Simulation summary

LAK on r2SCAN geometries run on amorphous phase of InGaZnO4 (270 K/ps quench), Ga atom (bonded to 4 O; to 5 O without the defect; 2.37 Å from the defect) at interstitial H (charge -1; as H on metal; nearest metals Zn at 1.6 Å, Ga at 2.4 Å, Ga at 2.6 Å, Zn at 3.3 Å and Zn at 3.4 Å) (remark: such values missed their lab check; a learned potential made the glass; usually not the lowest form at this charge; includes a lasting rearrangement of the glass) finished: quadrupole coupling C_Q of ⁷¹Ga = -20.6 MHz